DFT results

When W₂Se₃S [R3m] is calculated with r2SCAN+D3(BJ), the relative energy E_rel (reference: Cm ordering) is -0.336 meV per atom.